First-principles data

Task: estimate the r²SCAN+U+rVV10 result for VF2 (space group P21212) (remark: the magnetic order is undecided).
Answer: magnetic moment 0.00 Bohr magnetons per atom

Task: estimate the r2SCAN result for LiBe₅H₁₁ (space group C222₁).
Answer: magnetic moment 0.00 Bohr magnetons per atom

Q: What does r2SCAN give for Mg₂NbNi₃As₃ (space group P3m1)?
A: The magnetic moment is 0.00 Bohr magnetons per atom.

Q: What does r2SCAN give for MgCdC (space group F-43m)?
A: The magnetic moment is 0.00 Bohr magnetons per atom.

Task: estimate the r²SCAN+rVV10 result for HgPt(CN)2 (space group Amm2).
Answer: magnetic moment 0.00 Bohr magnetons per atom

Task: estimate the r²SCAN+U result for K₂Mn₂O₃(SeO₃)₂ (space group R3m).
Answer: magnetic moment 0.00 Bohr magnetons per atom

Task: estimate the r2SCAN result for Be₃OF₄ (space group Amm2).
Answer: magnetic moment 0.00 Bohr magnetons per atom

Q: What does r2SCAN give for TaNi₆Al (space group P6₃/mmc)?
A: The magnetic moment is 0.00 Bohr magnetons per atom.

Q: What does r²SCAN+rVV10 give for Cd₄I₅Cl (space group P3m1)?
A: The magnetic moment is 0.00 Bohr magnetons per atom.

Task: estimate the r2SCAN result for RbPtTl₃ (space group Pm-3m).
Answer: magnetic moment 0.00 Bohr magnetons per atom

Q: What does HSE06 give for Na2LiSe3 (space group P1)?
A: The magnetic moment is 0.00 Bohr magnetons per atom.

Task: estimate the r²SCAN+rVV10 result for MnGeN2 (space group Pna21).
Answer: magnetic moment 0.00 Bohr magnetons per atom